Computed values

According to r2SCAN-D4//ωB97X-D3(BJ), the gas-phase dissociation SiCl(SH) → Si(SH) + Cl (remark: not checked against measurements) has a bond dissociation energy D_0 of 4.30 eV.
At the rev-vdW-DF2//r2SCAN+rVV10 level, the etch step *RuO3 + *Cl → RuO3Cl(g) (the Ru is an adatom, and takes Cl from the terrace) on Ru(0001) with a terrace Cl density of 1.0 per nm² (1.01 nm² supercell) (remark: not checked against measurements; a structure isn't fully relaxed; its electronic state is in doubt; the open-shell product is less sure) shows a desorption energy of the product molecule of 5.58 eV.
According to HSE06, calcium nickel nitride (CaNiN) (P4_2/mmc) (remark: not checked against measurements; this method has a lower state, which isn't used) has a ballistic-limit conductance per cross-sectional area, current crossing the (001) plane of 0.0618 ×10¹⁵ S/m², a ballistic-limit conductance per cross-sectional area, current crossing the (100) plane of 0.616 ×10¹⁵ S/m², a ballistic-limit conductance per cross-sectional area, current crossing the (110) plane of 0.751 ×10¹⁵ S/m², a ballistic-limit conductance per cross-sectional area, current crossing the (101) plane of 0.552 ×10¹⁵ S/m², a ballistic-limit conductance per cross-sectional area, current crossing the (111) plane of 0.708 ×10¹⁵ S/m² and an average Sharvin conductance per unit area over all plane orientations of 0.545 ×10¹⁵ S/m².
According to r2SCAN, an O atom (bonded to 3 In and 1 Ga; 2.94 Å from the defect) at interstitial H (charge -1; as H on metal; nearest metals Ga at 1.6 Å, In at 1.9 Å, Ga at 2.7 Å, Zn at 3.1 Å and Ga at 3.2 Å) in amorphous 2:2:1 indium-gallium-zinc oxide (remark: not checked against measurements; a learned potential made the glass; usually not the lowest form at this charge; without the cell's charged background, about 0.2 eV higher per unit of positive charge; with the core hole its sign may differ) has an O 1s binding energy shift without final-state effects, relative to the O average in the defect-free film of 0.45 eV and a ΔE_B(O 1s, initial state) with respect to the same site in the defect-free cell of -0.08 eV.
According to dielectric-dependent range-separated hybrid r2SCAN, C on S's site in free-standing monolayer GeS (puckered) (remark: such values missed their lab check) has a (0/+) thermodynamic transition level above the valence band edge of 0.47 eV, a (0/+) thermodynamic transition level below the conduction band edge of 2.99 eV, an ε(+1/0) − E_vac of -5.67 eV, a (-/0) thermodynamic transition level above the valence band edge of 2.00 eV, a (-/0) thermodynamic transition level below the conduction band edge of 1.46 eV and an ε(0/-1) − E_vac of -4.14 eV.
According to PBE0-D3(BJ)//ωB97X-D3(BJ), the gas-phase dissociative ionization e⁻ + CF2Cl2 → CFCl2⁺ + F + 2 e⁻ has a 0 K thermochemical limit for the reaction of 12.96 eV.
According to HSE06, the Cr(Ga) defect in β-gallia (C2/m) (charge-state-specific ground-state geometry) (remark: not checked against measurements) has a (0/+) thermodynamic transition level above the valence band edge of 1.20 eV, a d(E_T − E_V)/dp, +1/0 level of 15 meV/GPa and a shift per unit pressure of the (+1/0) trap depth measured from the conduction band edge, E_C − E_T of 31 meV/GPa.
At the r2SCAN level, an H atom (neighbours Ga at 1.60 Å (which has 3 O), Zn at 2.14 Å (4 O), Zn at 2.25 Å (3 O); nearest O at 2.59 and 2.68 Å) at an O vacancy holding one H (charge 0; as H on metal; the missing O was bonded to 1 Ga and 3 Zn; nearest metals Ga at 1.7 Å, Zn at 2.2 Å, Zn at 2.3 Å, Zn at 2.7 Å and Zn at 3.3 Å) in amorphous Ga-Zn oxide (Ga:Zn = 1:5) (remark: a learned potential made the glass; it may ionize in a larger cell; this form is never the stable one in HSE06) shows a spin-up minus spin-down s-electron count in the atomic PAW sphere of 0.003 electrons.